DFT results

At the r2SCAN level, Sr2MgZn4Si3 (P-4m2) shows a main component Vzz of the EFG tensor at Sr of -3.13 ×10²¹ V/m², an asymmetry parameter of the electric field gradient at Sr of 0.96, an absolute value of the nuclear quadrupole coupling constant of strontium of 23.0 MHz, a highest NQR transition frequency for Sr of 3.54 MHz, a main component Vzz of the EFG tensor at Mg of -1.74 ×10²¹ V/m² and an asymmetry parameter of the electric field gradient at Mg of 0.00.
At the r²SCAN+U level, orthorhombic MnCuLa2Sr2O8 (Pmmm) shows a main component Vzz of the EFG tensor at Sr of -4.87 ×10²¹ V/m², an asymmetry parameter of the electric field gradient at Sr of 0.00, an absolute value of the nuclear quadrupole coupling constant of strontium of 35.9 MHz, a highest NQR transition frequency for Sr of 5.99 MHz, a main component Vzz of the EFG tensor at La of -11.4 ×10²¹ V/m² and an asymmetry parameter of the electric field gradient at La of 0.02.
At the r²SCAN+rVV10 level, tetragonal ZnAc2RaS5 (I4/mcm) shows a main component Vzz of the EFG tensor at Ac of -11.7 ×10²¹ V/m² and an asymmetry parameter of the electric field gradient at Ac of 0.20.
According to r2SCAN, hexagonal GaIn2Y6 (P-62m) has a main component Vzz of the EFG tensor at In of 15.9 ×10²¹ V/m², an asymmetry parameter of the electric field gradient at In of 0.00, an absolute value of the nuclear quadrupole coupling constant of indium of 297 MHz, a highest NQR transition frequency for In of 49.5 MHz, a main component Vzz of the EFG tensor at Ga of -5.63 ×10²¹ V/m² and an asymmetry parameter of the electric field gradient at Ga of 0.00.
According to r²SCAN+rVV10, monoclinic AlCuI2Cl2 (C2) has a main component Vzz of the EFG tensor at Cu of 1.05 ×10²¹ V/m², an asymmetry parameter of the electric field gradient at Cu of 0.86, an absolute value of the nuclear quadrupole coupling constant of copper of 5.56 MHz, a highest NQR transition frequency for Cu of 3.10 MHz, a main component Vzz of the EFG tensor at Al of -0.52 ×10²¹ V/m² and an asymmetry parameter of the electric field gradient at Al of 0.04.
According to r2SCAN, rhombohedral Zr3Ag2OF12 (R-3m) has a main component Vzz of the EFG tensor at Zr of -6.88 ×10²¹ V/m², an asymmetry parameter of the electric field gradient at Zr of 0.57, an absolute value of the nuclear quadrupole coupling constant of zirconium of 29.3 MHz, a highest NQR transition frequency for Zr of 8.32 MHz, a main component Vzz of the EFG tensor at O of 0.169 ×10²¹ V/m² and an asymmetry parameter of the electric field gradient at O of 0.00.
According to r2SCAN, tetragonal RhRuCa2Si2 (P-4m2) has a main component Vzz of the EFG tensor at Ca of -1.04 ×10²¹ V/m², an asymmetry parameter of the electric field gradient at Ca of 0.17, an absolute value of the nuclear quadrupole coupling constant of calcium of 1.03 MHz, a highest NQR transition frequency for Ca of 0.219 MHz, a main component Vzz of the EFG tensor at Ru of 4.56 ×10²¹ V/m² and an asymmetry parameter of the electric field gradient at Ru of 0.00.
According to r²SCAN+rVV10, monoclinic TiBeRbTe3 (P21/m) has a main component Vzz of the EFG tensor at Rb of 2.40 ×10²¹ V/m², an asymmetry parameter of the electric field gradient at Rb of 0.91, an absolute value of the nuclear quadrupole coupling constant of rubidium of 7.74 MHz, a highest NQR transition frequency for Rb of 4.37 MHz, a main component Vzz of the EFG tensor at Be of -0.12 ×10²¹ V/m² and an asymmetry parameter of the electric field gradient at Be of 0.12.
At the r²SCAN+rVV10 level, monoclinic Rb6At2Cl3 (C2/m) shows a main component Vzz of the EFG tensor at At of 7.98 ×10²¹ V/m² and an asymmetry parameter of the electric field gradient at At of 0.01.
According to r²SCAN+rVV10, rhombohedral C12H24N3O12Sm (R3) has a main component Vzz of the EFG tensor at N of -7.57 ×10²¹ V/m², an asymmetry parameter of the electric field gradient at N of 0.32, an absolute value of the nuclear quadrupole coupling constant of nitrogen of 3.74 MHz and a highest NQR transition frequency for N of 3.11 MHz.
At the r2SCAN level, NaPdO(AsO4) (C2/c) shows a main component Vzz of the EFG tensor at Na of 1.90 ×10²¹ V/m², an asymmetry parameter of the electric field gradient at Na of 0.23, an absolute value of the nuclear quadrupole coupling constant of sodium of 4.78 MHz, a highest NQR transition frequency for Na of 2.41 MHz, a main component Vzz of the EFG tensor at As of -1.50 ×10²¹ V/m² and an asymmetry parameter of the electric field gradient at As of 0.69.
According to r2SCAN, cubic Cr2Mo (Fd-3m) has a main component Vzz of the EFG tensor at Mo of 0.00 ×10²¹ V/m², a main component Vzz of the EFG tensor at Cr of -1.90 ×10²¹ V/m², an asymmetry parameter of the electric field gradient at Cr of 0.00, an absolute value of the nuclear quadrupole coupling constant of chromium of 6.88 MHz and a highest NQR transition frequency for Cr of 3.44 MHz.
According to r²SCAN+rVV10, tetragonal La5CaSe8 (I-4) has a main component Vzz of the EFG tensor at Ca of 1.89 ×10²¹ V/m², an asymmetry parameter of the electric field gradient at Ca of 0.00, an absolute value of the nuclear quadrupole coupling constant of calcium of 1.87 MHz and a highest NQR transition frequency for Ca of 0.401 MHz.
At the r2SCAN level, monoclinic Mn2V6Ti (C2/m) shows a main component Vzz of the EFG tensor at Ti of 2.00 ×10²¹ V/m², an asymmetry parameter of the electric field gradient at Ti of 0.47, an absolute value of the nuclear quadrupole coupling constant of titanium of 12.0 MHz, a highest NQR transition frequency for Ti of 2.51 MHz, a main component Vzz of the EFG tensor at Mn of -1.03 ×10²¹ V/m² and an asymmetry parameter of the electric field gradient at Mn of 0.66.
According to r2SCAN, monoclinic Ti2Sc2O7 (C2/m) has a main component Vzz of the EFG tensor at Sc of -2.49 ×10²¹ V/m², an asymmetry parameter of the electric field gradient at Sc of 0.84, an absolute value of the nuclear quadrupole coupling constant of scandium of 13.2 MHz, a highest NQR transition frequency for Sc of 2.62 MHz, a main component Vzz of the EFG tensor at Ti of -1.07 ×10²¹ V/m² and an asymmetry parameter of the electric field gradient at Ti of 0.07.
At the r2SCAN level, tetragonal Ga3ZnPt12 (P4/mmm) shows a main component Vzz of the EFG tensor at Zn of 0.09 ×10²¹ V/m², an asymmetry parameter of the electric field gradient at Zn of 0.00, an absolute value of the nuclear quadrupole coupling constant of zinc of 0.270 MHz and a highest NQR transition frequency for Zn of 0.081 MHz.